Simulation summary

r2SCAN+rVV10 run on 2×1-reconstructed Si(100) with both atoms of each dimer terminated by one H apiece, reaction Si-H* + EtOH → Si-OEt* + H2 (EtOH = ethanol), 1.18 nm² cell (remark: this method missed its lab check on barriers) finished: activation energy from the adsorbed state = 1.42 eV, apparent barrier (transition state vs. separated reactants) = 1.09 eV
r2SCAN run on TaBe3 (R-3m), r2SCAN structure finished: mean Fermi velocity vF = 4.89 ×10⁵ m/s
optB88-vdW//rev-vdW-DF2 run on an adlayer of CH3C on Ru/Si-terminated CsCl-type RuSi(110), 0.97 nm² cell (remark: not checked against measurements; a forced packing, past saturation) finished: ΔEf per adsorbate at 11.3 nm^-2 vs. CH4(g) and H2(g), mean = 2.75 eV, ΔEf per adsorbate at 12.3 nm^-2 vs. CH4(g) and H2(g), mean = 3.05 eV
scalar-relativistic r2SCAN run on neutral Sr atom interacting with a neutral Xe atom in vacuum, lowest electronic state found, spin-unrestricted finished: difference between the numbers of majority- and minority-spin electrons at 0.35 Å = 4, difference between the numbers of majority- and minority-spin electrons at 0.4 Å = 2, difference between the numbers of majority- and minority-spin electrons at 0.45 Å = 0.00, difference between the numbers of majority- and minority-spin electrons at 0.5 Å = 4, difference between the numbers of majority- and minority-spin electrons at 0.6 Å = 0.00, difference between the numbers of majority- and minority-spin electrons at 0.7 Å = 0.00
PBEsol on rescaled r2SCAN geometries run on RhAl (No. 221), unsupported (110) film with a thickness of 0.63 nm, made, 3 atomic layers, with 8 H atoms/nm² adsorbed in an ordered layer on the top face, 300 K, current along [1-10] (remark: not checked against measurements) finished: G_ball/W = 4.94 G₀/nm, ballistic Landauer conductance per cross-sectional area G/A = 0.607 ×10¹⁵ S/m², ballistic conductance per area normalized to the bulk value = 1.44, conductivity relative to bulk at the same constant relaxation time = 1.12, ballistic conductance ratio G/G_clean (same crystallographic direction) = 0.903
r2SCAN on HSE06 geometries run on h-BN (P63/mmc), vacancy of B next to interstitial H, at the measured lattice, charge 0, spin 1, about C2v symmetry, nucleus: B with 3 N at 1.44 to 1.45 Å, 3.7 Å from the atom with the most spin, mean of 2 alike (remark: in a test radical the isotropic part was over 25% off the all-electron value) finished: isotropic ¹¹B hyperfine coupling constant = 5.01 MHz, b(¹¹B) (A∥ = a + 2b) = 0.86 MHz
r2SCAN with semicore states run on amorphous InGaO_x (In/Ga = 1/2), O atom (bonded to 1 In and 3 Ga at 1.95 to 2.15 Å), defect-free, quenched sample 1 (remark: such values missed their lab check; a learned potential made the glass) finished: ¹⁷O C_Q = -1.60 MHz
r2SCAN-D4//ωB97X-D3(BJ) run on gas-phase dissociative ionization e⁻ + TaCl2(NMe2) → TaCl(NMe2) + Cl⁺ + 2 e⁻ (remark: not checked against measurements; a ground state's spin is unsure) finished: reaction threshold energy from thermochemistry at 0 K = 17.95 eV